DFT results

compound; space group; system; theory; remark; result
Cd2ZnS3; Cm; neutral Zn vacancy (site 2 of 2), 36-atom host supercell; BEEF-vdW; doubtful: the moment doesn't fit the electron count, so bands are partly filled on this k-mesh; "net spin moment of the cell 1.447 μB; largest spin moment on one atom 0.185 μB"
IrTe6I3; R-3c; Fe substituting for Ir, 1 in 4; GGA-PBEsol; -; "net spin moment of the cell 1 μB; largest spin moment on one atom 1.452 μB"
Ag2SbAlTe4; I-4; Ag-site Zn (site 2 of 2), substituted fraction x = 1/10; HSE; doubtful; net spin moment of the cell 1 μB
theta-Al2O3; -; Al-site Re (4-fold site), substituted fraction x = 1/12; r²SCAN; -; net spin moment of the cell 2 μB
CrAsSe; Pca21; neutral antisite Cr on the Se sublattice, 24-atom host supercell; PBEsol+U; -; "net spin moment of the cell 30 μB; largest spin moment on one atom 3.992 μB"
RaFeTeO6; P312; neutral F at an interstitial site, 27-atom host supercell; SOGGA11; -; "net spin moment of the cell 7 μB; largest spin moment on one atom 1.876 μB"
CuAlSTe; Cc; Te-site Bi, substituted fraction x = 1/8; r2SCAN+D3(BJ); -; "net spin moment of the cell 1 μB; largest spin moment on one atom 0.199 μB"
Ba5Ta4O15; P-3m1; Y substituting for Ba (site 1 of 3), 1 in 5; GGA-PBEsol; doubtful; "net spin moment of the cell 0.243 μB; largest spin moment on one atom 0.048 μB"
ScSbO4; C2/c; neutral Sb vacancy, 24-atom host supercell; AM05; -; "net spin moment of the cell 5 μB; largest spin moment on one atom 1.132 μB"
alpha-Sr2VO4; I4/mmm; Sr-site Ce, substituted fraction x = 1/10; HSE; -; "net spin moment of the cell 7 μB; largest spin moment on one atom 1.298 μB"
O1-NiO2; P-3m1; Ni-site Sc, substituted fraction x = 1/9; DFT-LDA; doubtful; "net spin moment of the cell 0.001 μB; largest spin moment on one atom 0.000 μB"
shortite Na2Ca2C3O9; -; C-site B (site 1 of 2), substituted fraction x = 1/6; r2SCAN+rVV10; -; "net spin moment of the cell 1 μB; largest spin moment on one atom 0.315 μB"
K2HgSnSe4; I-42m; Au substituting for Hg, 1 in 4; r2SCAN+D3(BJ); -; "net spin moment of the cell 1 μB; largest spin moment on one atom 0.243 μB"
InAl5AsSb5; P3m1; Al-site Cd (site 1 of 5), substituted fraction x = 1/20; r²SCAN; doubtful; "net spin moment of the cell 0.357 μB; largest spin moment on one atom 0.048 μB"
BaGaTaO5; C2/c; P substituting for O (site 1 of 3), 1 in 20; DFT-LDA; -; "net spin moment of the cell 1 μB; largest spin moment on one atom 0.311 μB"
hexagonal La2O2S; P-3m1; As substituting for S, under +3% of biaxial strain in the (0001) plane, 16.7% As; GGA-PBEsol; -; "net spin moment of the cell 1 μB; largest spin moment on one atom 0.306 μB"
cubic Mg2Ge; -; Mg-site Re, substituted fraction x = 1/16; vdW-DF-C09; doubtful: the moment doesn't fit the electron count, so bands are partly filled on this k-mesh; "net spin moment of the cell 1.37 μB; largest spin moment on one atom 0.915 μB"
Cs2CaCd2O4; C2/m; O-site As (6-fold site), substituted fraction x = 1/12; AM05; -; "net spin moment of the cell 1 μB; largest spin moment on one atom 0.679 μB"
BaCu2O2; I41/amd; O-site P, substituted fraction x = 1/12; PBEsol+U; -; "net spin moment of the cell 1 μB; largest spin moment on one atom 0.436 μB"
CrAl7; Fm-3m; neutral Al vacancy (next to 10 Al and 2 Cr), 32-atom host supercell; HISS; doubtful; net spin moment of the cell 15.24 μB
Al4TiGeO10; Amm2; O-site N (next to 2 Al and 1 Ti), substituted fraction x = 1/30; r²SCAN; -; "net spin moment of the cell 1 μB; largest spin moment on one atom 0.609 μB"
Fe4Pt3Ni; C2/m; -; GGA-PBEsol; -; "net spin moment of the cell 51.26 μB; largest spin moment on one atom 2.842 μB"
Ca3GeN3; R-3; neutral N vacancy, 28-atom cell; GGA-PBEsol; -; "net spin moment of the cell 1 μB; largest spin moment on one atom 0.032 μB"
CdSiP2; I-42d; Cd-site Sn, substituted fraction x = 1/8; GGA-PBEsol; doubtful; "net spin moment of the cell 0.345 μB; largest spin moment on one atom 0.052 μB"
InSb2S4F; -; Sb-site Mg (5-fold site) in a sheet, substituted fraction x = 1/8; r2SCAN+D3(BJ)-ATM; -; "net spin moment of the cell 1 μB; largest spin moment on one atom 0.182 μB"
Al7P2As3Sb2; R3m; Si substituting for P (site 2 of 2), 1 in 8; optPBE-vdW; doubtful: the moment doesn't fit the electron count, so bands are partly filled on this k-mesh; "net spin moment of the cell 0.550 μB; largest spin moment on one atom 0.039 μB"
spinel FeV2O4; -; vanadium-site Mn, substituted fraction x = 1/8; HISS; -; "net spin moment of the cell 2 μB; largest spin moment on one atom 3.744 μB"
RbCaCl3; R3c; neutral antisite Rb on the Ca sublattice, 40-atom host supercell; r²SCAN; -; "net spin moment of the cell 1 μB; largest spin moment on one atom 0.103 μB"
Sc6MoO12; R-3; Mn substituting for Sc, 1 in 18; r2SCAN+rVV10; -; "net spin moment of the cell 4 μB; largest spin moment on one atom 3.389 μB"
Zr2PdS4; I41/amd; neutral antisite Zr on the Pd sublattice, 28-atom host supercell; DFT-LDA; doubtful; net spin moment of the cell 0.006 μB
Cs2AgNbSe4; Fddd; W substituting for Nb, 1 in 4; GGA-PBEsol; -; "net spin moment of the cell 1 μB; largest spin moment on one atom 0.507 μB"
2H-YCuO2; P63/mmc; Re substituting for Y, 1 in 8; TASK; -; "net spin moment of the cell 2 μB; largest spin moment on one atom 1.959 μB"